formula	symmetry	system	method	remark	result
ZnAlNO	Pca21	(100) surface, 13.7 Å film	HSEsol	-	calculated min. direct gap 3.029 eV
CsK2Br3	Immm	-	HISS	-	calculated min. direct gap 5.922 eV
Al2S2Se	C2/m	-	HISS	-	calculated min. direct gap 3.600 eV; harmonic mean of the directional hole effective masses 0.605 m₀
Mg2AgAlS4	I-42m	(100) surface, 14.2 Å film	vdW-DF3-opt2	-	calculated min. direct gap 1.517 eV
Pb3S2Se	Immm	(100) surface, 10.5 Å film	LAK	-	calculated min. direct gap 0.449 eV
In3Ga2PAs4	Cm	-	DFT (PBEsol)	doubtful: the gap is so narrow that the bands may be crossed or inverted	calculated min. direct gap 0.019 eV
Hg5SeTe4	I-4	(100) face, 20.3 Å thick film	DFT (PBEsol)	-	calculated min. direct gap 0.283 eV
AuHS	Aem2	-	rVV10	-	calculated min. direct gap 1.993 eV
SrSnS2	Cm	(010) surface, 11.7 Å film	hybrid DFT (HSE06)	-	calculated min. direct gap 2.093 eV
MgHfAs2	R-3m	(10-10) face, 5.5 Å thick film	hybrid DFT (HSE06)	doubtful: the k-mesh, or the interpolation on it, may be too coarse	calculated min. direct gap 0.647 eV
PbCd2ZnSe4	Cm	(010) face, 10.6 Å thick film	DFT (LDA)	-	calculated min. direct gap 0.980 eV
SrCaHgAs2	Cmc2_1	(010) face, 17.0 Å thick film	hybrid DFT (HSE06)	-	calculated min. direct gap 0.713 eV